First-principles data

With DFT-PBEsol, we obtain for A15 Mo3Sn [#223] (structure optimized with r2SCAN) a product of bulk resistivity and electron mean free path, ρ₀λ, for constant mean free path of 9.90 ×10⁻¹⁶ Ω m².

With DFT (r2SCAN), we obtain for phosphorus substituting for silicon in beta-Si3N4 (charge state +1) (remark: such values missed their lab check; the frozen core may make Si's shifts 10 to 20% too large) a Si 2p binding-energy shift from the defect-free crystal in the initial-state approximation (average of 2 atoms 2.9 Å from the defect center) of 0.72 eV, a Si 2p binding-energy shift from the defect-free crystal in the initial-state approximation (average of 4 atoms 3.0 Å from the defect center) of 0.70 eV and a Si 2p binding-energy shift from the defect-free crystal in the initial-state approximation (average of 2 atoms 3.1 Å from the defect center) of 0.70 eV.

With ωB97M-V//ωB97X-D3(BJ), we obtain for the gas-phase ion-pair formation e⁻ + Ta(NtBu)(OH) → Ta(OH)⁻ + NtBu⁺ (rearranged) + e⁻ (remark: not checked against measurements; spin-contaminated) a minimum energy thermochemically required for the reaction at 0 K of 11.52 eV.

With hybrid DFT (HSE06), we obtain for Sb on Si's site next to a vacancy of Si in diamond cubic Si [Fd-3m] (charge 0, spin 1/2, about Cs symmetry, nucleus: Si with 4 Si at 2.35 to 2.36 Å, 3.83 Å from the atom with the most spin, mean of 2 alike) (remark: the ground state is unsure) an atomic spin population (Voronoi partitioning) of 0.035 electrons, an integrated s spin density inside the atomic PAW sphere of 0.003 electrons, a p-projected spin magnetization within the atom's PAW sphere of 0.013 electrons and a d-projected spin magnetization within the atom's PAW sphere of 0.001 electrons.